DFT results

Compound, Case, Theory, d(C–H) [Å], d(C–N) [Å], Height above the topmost non-hydrogen atom of the adsorbate-free surface [Å]
fluorine-terminated (101) surface of α-cristobalite SiO2 with 4.9 F atoms/nm², "C atom (bonded to 3 H and N; one of 2 alike) of intact adsorbed SiMe3(NMe2), surface concentration Γ = 0.61 nm⁻²", r2SCAN+rVV10, 1.09, 1.49, 1.1